one adsorbed Na atom on an Al(100) substrate; transition-state theory on RPBE with r2SCAN+rVV10's prefactor (remark: the same calculation in r2SCAN+rVV10 missed its lab check on barriers; only a scale, as the barrier is under 3 kT); rate per path of hopping in the easiest direction (250 °C): 1.2e+11 s⁻¹; rate per path of hopping in the easiest direction (400 °C): 2.4e+11 s⁻¹